DFT results

At the HSE06 level, TaIrSi [F-43m, #216] ((001)-plane biaxial strain: -2.25%, cell clamped out of plane) shows a computed Eg (direct) of 1.767 eV.
At the HSE06+BSE level, Sr2LaTaO6 [C2/m, #12] (in the unit cell of Ba2LaTaO6) (remark: doubtful) shows a ground-state direct-exciton binding energy of 0.745 eV, a photon energy of the first optically allowed exciton resonance of 4.754 eV and a refractive index at 589 nm including excitonic effects of 2.136.
At the PBEsol level, LaCaCu2Ga2 [P-3m1] shows a N(E) within ~0.2 eV of EF of 0.876 states/eV per atom, a free-carrier plasma energy averaged over all directions of 4.556 eV, a Drude ħω_p (ab-plane component) of 4.943 eV, an ωp ∥ c of 3.662 eV, a product of resistivity and electron mean free path, averaged over directions of 11.16 10⁻¹⁶ Ω m² and a basal-plane ρλ of 10.02 10⁻¹⁶ Ω m².
According to HSE06, Ba3LaO4 [C2/m, #12] ((001)-plane biaxial strain: -4.5%, cell clamped out of plane) has a N(E) within ~0.2 eV of EF of 0.198 states/eV per atom, an energy relative to the unstrained structure of 56.81 meV/atom and a mean in-plane normal stress in the tension-positive convention of -11.53 GPa.